[r2SCAN] Mn15Co21Zn2 (space group P-1), (010) surface: surface formation energy = 2.26 J/m2
[r2SCAN] monoclinic As2 Ba1 Ir1 (space group No. 12), (11-1)-oriented surface: surface formation energy = 0.68 J/m2
[r2SCAN+rVV10] orthorhombic As1 S3 Sb1 (space group No. 62), (101)-oriented surface: surface formation energy = 0.25 J/m2
[r2SCAN] Mg4(SO4)3(SeO4) (space group P-4m2), (110) surface: surface formation energy = 0.50 J/m2
[r2SCAN] WB4 (space group P63/mmc), (10-10) surface: surface formation energy = 2.97 J/m2
[r2SCAN] tetragonal Bi1 Cd2 Pb3 (space group No. 141), (118)-oriented surface: surface formation energy = 0.33 J/m2
[r2SCAN] orthorhombic Ca1 Pd1 Sr1 (space group No. 62), (101)-oriented surface: surface formation energy = 0.53 J/m2
[r2SCAN] tetragonal Lu1 N4 Pa3 (space group No. 129), (001)-oriented surface: surface formation energy = 1.54 J/m2
[r2SCAN] hexagonal C2 Li1 Nb1 S2 Ta1 Zr1 (space group No. 186), (0001)-oriented surface: surface formation energy = 0.69 J/m2
[r2SCAN+rVV10] tetragonal Cs1 Pb1 (space group No. 142), (111)-oriented surface: surface formation energy = 0.30 J/m2
[r2SCAN] tetragonal ordered Ga0.5Al0.5N (space group No. 115), (102)-oriented surface (remark: may be polar): surface formation energy = 2.65 J/m2
[r2SCAN] orthorhombic Al1 Mn1 Ta1 (space group No. 63), (111)-oriented surface: surface formation energy = 2.49 J/m2
[r2SCAN] K4Bi3SbO12 (space group R3), (12-32) surface (remark: may be polar): surface formation energy = 0.89 J/m2
[r2SCAN] cubic Hf2 Ir1 Mn1 (space group No. 225), (110)-oriented surface, no spin: surface formation energy = 2.58 J/m2
[r2SCAN] hexagonal Hf2 Si1 V3 (space group No. 194), (0001)-oriented surface: surface formation energy = 2.29 J/m2
[r2SCAN] monoclinic As20 Hg3 Si10 Zn7 (space group No. 5), (105)-oriented surface: surface formation energy = 0.68 J/m2